| Formula | Symmetry | System | Method | Remark | Result |
|---|---|---|---|---|---|
| YPdAs | P-6m2 | - | SCAN | doubtful: it includes the strain energy of another functional's geometry | ΔH_f -1.3 eV/atom |
| CaMgIn2 | Fm-3m | - | SOGGA11 | without LO-TO splitting | highest optical phonon frequency at Γ 161 1/cm |
| Ag2RuBr6 | R-3 | - | DFT (PBEsol) | - | total magnetic moment per atom 0.2 Bohr magnetons per atom |
| AgSbO2 | Pnma | - | r2SCAN meta-GGA | - | cell volume per atom 17 Å3/atom |
| ZnAl2SnN4 | I-4 | - | PET-OMAD-S+D3(BJ) (machine-learned potential) | without LO-TO splitting | highest optical phonon frequency at Γ 719 1/cm |
| tetragonal SrHfO3 | I4/mcm | +0.75% (110) biaxial strain | DFT (PBEsol) | - | cell volume per atom 14 Å3/atom |
| La2CdCu | Amm2 | - | HSE06 hybrid DFT | - | ΔH_f -0.2 eV/atom |
| Cu3ScS4 | Cmmm | - | N12 | - | cell volume per atom 15 Å3/atom |